Compound; Space group; System; Functional; Net moment [μB per atom]
CrAsSe4; C2/m, no. 12; uud state; MVS; 0.13